## NaO9Pb3Ta2 [P-3m1, #164]
r2SCAN results
formation energy: -2.04 eV/atom

## Re3Fe3Ga2 [Pmmm]
r²SCAN-L results
remark: doubtful: it includes the strain energy of another functional's geometry
formation energy: 0.12 eV/atom

## Rb2CaF2I2 [I4/mmm]
SevenNet-0 (machine-learned potential) results
formation energy: -2.46 eV/atom

## CaAgAsS4 [C2]
PET-MAD-S 1.6 (machine-learned potential) results
formation energy: -0.76 eV/atom

## TaSn2S2Se4 [P3m1]
rev-vdW-DF2 results
formation energy: -0.52 eV/atom

## ordered Si0.5Sn0.5 [P6_3mc, #186]
PBEsol results
formation energy: 0.15 eV/atom

## CdHg2S4Zn [P1, #1]
r2SCAN results
formation energy: -0.53 eV/atom

## YRuPt [Imma]
PET-OMat-S (machine-learned potential) results
formation energy: -0.71 eV/atom

## Sn2N2BrI [Pmm2]
PET-OMAD-S+D3(BJ) (machine-learned potential) results
formation energy: -0.31 eV/atom

## CuEu [P6_3/mmc, #194]
PBEsol results
formation energy: -0.12 eV/atom

## HfS8SnTiZr [P2/m, #10]
optB88-vdW results
remark: doubtful: it includes the strain energy of another functional's geometry
formation energy: -1.44 eV/atom

## ordered Ta1.5Nb0.5Mo [I4/mmm, #139], ordered, space group I4/mmm, 56% unlike pairs
optB88-vdW results
remark: doubtful: it includes the strain energy of another functional's geometry
formation energy: -0.12 eV/atom